Calculated properties

Compound	Space group	Case	Theory	Remark	Principal ⁹¹Zr hyperfine value (smallest in size) [MHz]	Principal ⁹¹Zr hyperfine value (middle in size) [MHz]	Principal ⁹¹Zr hyperfine value (largest in size) [MHz]
monoclinic ZrO2	P21/c, no. 14	(Cl_O–Ca_Zr) defect complex, charge 0, spin 1/2, on the O site with 3 Zr at a mean 2.09 Å, about C1 symmetry, nucleus: Zr with 7 O at 2.07 to 2.29 Å and 1 Cl at 2.87 Å, 2.13 Å from the atom with the most spin	HSE	this charge is never the stable one; the isotropic part is numerically unsure by about 3 MHz; the isotropic part lacks core polarization	7.00	7.87	8.31
ordered Hf0.5Zr0.5O2	Pc, no. 7	(Y_Hf–F_O) defect complex, polar orthorhombic phase, Hf and Zr in alternate (001) planes, charge -1, spin 1/2, on the O site with 1 Hf and 2 Zr at a mean 2.11 Å, about C1 symmetry, nucleus: Zr with 6 O at 2.11 to 2.39 Å and 1 F at 2.18 Å, with the most spin	HSE	hardly checked against measurements for such a metal; this charge is never the stable one; much of the isotropic part may be the PAW potential's error; the isotropic part is numerically unsure by about 3 MHz; the orbital term is left out, and may be large; the isotropic part lacks core polarization	47.6	77.3	97.9